Calculated properties

the reaction Ru(C6H6)(tmm)* → Ru(cyclo[CCHCHCHCHCH])(tmm)* + H* on Ru(0001) precovered with 3.1 tmm per nm², 1.59 nm² cell, tmm: trimethylenemethane | rev-vdW-DF2 (remark: this method missed its lab check on clean surfaces' barriers; the barrier may be too high, as the path starts above the reactants' lowest state; it binds differently on the clean surface) | transition-state destabilisation relative to the clean surface, both energies referenced to the gas (positive = less stable): 2.31 eV
the reaction Ir(C2H4)2(acac)* → Ir(C2H4)(acac)* + C2H4* on Ir(211) precovered with 7.7 CO per nm², 1.82 nm² cell, acac: acetylacetonate | rev-vdW-DF2 (remark: this method missed its lab check on clean surfaces' barriers; DFT didn't follow the whole path; the clean surface's value is doubtful; it binds differently on the clean surface) | transition-state destabilisation relative to the clean surface, both energies referenced to the gas (positive = less stable): 3.27 eV
loss of one F atom from adsorbed MoOF4 to the Mo(110) surface, leaving MoOF3* and F*, at a zinc precoverage of 14.3 atoms per nm², 1.12 nm² of surface per periodic cell | RPBE//rev-vdW-DF2 (remark: DFT didn't follow the whole path; it binds differently on the clean surface) | transition-state destabilisation relative to the clean surface, both energies referenced to the gas (positive = less stable): 1.97 eV
dissociation of adsorbed SiH3N(CH3)2 into adsorbed SiH2N(CH3)2 and H on N(CH3)2-precovered Ni/Si-terminated NiSi(111) (3.5 N(CH3)2/nm²), 1.16 nm² of surface per periodic cell | r2SCAN+rVV10//rev-vdW-DF2 (remark: the same calculation in rev-vdW-DF2 missed its lab check on clean surfaces' barriers; the barrier may be far too high, as the path may not begin at the reactant's lowest pose; getting through the layer probably has a higher barrier; it binds differently on the clean surface; the clean surface's value is doubtful) | transition-state destabilisation relative to the clean surface, both energies referenced to the gas (positive = less stable): 1.14 eV
the reaction AlH(CH3)2* → AlH(CH3)* + CH3* on Al-terminated RuAl(100) precovered with 2.5 acac per nm², 1.61 nm² cell, acac: acetylacetonate | rev-vdW-DF2 (remark: this method missed its lab check on clean surfaces' barriers; the layer rearranges into a higher form than its reference, and a lower one may exist; the clean surface's cell may differ in width) | transition-state destabilisation relative to the clean surface, both energies referenced to the gas (positive = less stable): 0.94 eV
reaction RhCp(CO)2* → Rh(CO)2* + (Cp)* on Rh(111) precovered with 5.7 CO per nm², 1.57 nm² of surface per periodic cell | rev-vdW-DF2 (remark: this method missed its lab check on clean surfaces' barriers; DFT didn't follow the whole path; the clean surface's value is doubtful) | transition-state destabilisation relative to the clean surface, both energies referenced to the gas (positive = less stable): 0.05 eV
reaction Ni(dmap)2* → Ni(dmap)* + dmap* on Al/Ni-terminated NiAl(110) precovered with 21.9 Ni per nm², 1.64 nm² cell, dmap: 1-dimethylamino-2-propoxide | RPBE//rev-vdW-DF2 (remark: may include the slab's own magnetism; the program warned about an electronic state; the clean surface was searched harder than the layer; DFT didn't follow the whole path; it binds differently on the clean surface; the clean surface's value is doubtful) | transition-state destabilisation relative to the clean surface, both energies referenced to the gas (positive = less stable): -0.93 eV
reaction Ti(N(CH3)2)3(Cp)* → Ti(cyclo[CCHCHCHCH])(N(CH3)2)3* + H* on Si-terminated C54-TiSi2(111) precovered with 7.7 CH3 per nm², 1.82 nm² of surface per periodic cell | r2SCAN+rVV10//rev-vdW-DF2 (remark: the same calculation in rev-vdW-DF2 missed its lab check on clean surfaces' barriers; the barrier may be too high, as the path starts above the reactants' lowest state; the surface itself rearranges; the layer rearranges into a higher form than its reference, and a lower one may exist; the clean surface was searched harder than the layer; it binds differently on the clean surface) | transition-state destabilisation relative to the clean surface, both energies referenced to the gas (positive = less stable): 2.34 eV
the reaction WOCl4* → WCl4* + O* on Si-terminated tetragonal WSi2(112) precovered with 4.8 CH3 per nm², 1.24 nm² cell | rev-vdW-DF2 (remark: this method missed its lab check on clean surfaces' barriers; the clean surface was searched harder than the layer; it binds differently on the clean surface) | transition-state destabilisation relative to the clean surface, both energies referenced to the gas (positive = less stable): 1.93 eV
the reaction Cu(P(CH3)3)(acac)* → Cu(acac)* + P(CH3)3* on Al-terminated θ-CuAl2(001) precovered with 5.5 CH3 per nm², 1.83 nm² cell, acac: acetylacetonate | optB88-vdW//rev-vdW-DF2 (remark: the same calculation in rev-vdW-DF2 missed its lab check on clean surfaces' barriers; the saddle has no imaginary mode on a rigid slab; the surface itself rearranges; the layer rearranges into a higher form than its reference, and a lower one may exist; the clean surface was searched harder than the layer; the clean surface's value is doubtful; further bonds break past the saddle) | transition-state destabilisation relative to the clean surface, both energies referenced to the gas (positive = less stable): 1.77 eV
SiHCl3(ads) → SiHCl2(ads) + Cl(ads) on Si-terminated CoSi2(111), iPr-amd-precovered at 1.3 nm⁻², 1.49 nm² cell, iPr-amd: N,N'-diisopropylacetamidinate | rev-vdW-DF2 (remark: this method missed its lab check on clean surfaces' barriers; the clean surface's cell may differ in width; it binds differently on the clean surface) | transition-state destabilisation relative to the clean surface, both energies referenced to the gas (positive = less stable): -0.09 eV
dissociation of adsorbed ScI3 into adsorbed ScI2 and I on C2H5-precovered Al/Sc-terminated Al3Sc(111) (5.2 C2H5/nm²), 1.16 nm² of surface per periodic cell | RPBE//rev-vdW-DF2 (remark: the layer rearranges into a higher form than its reference, and a lower one may exist; getting through the layer probably has a higher barrier; only an estimate, as no saddle converged; it binds differently on the clean surface) | transition-state destabilisation relative to the clean surface, both energies referenced to the gas (positive = less stable): 3.60 eV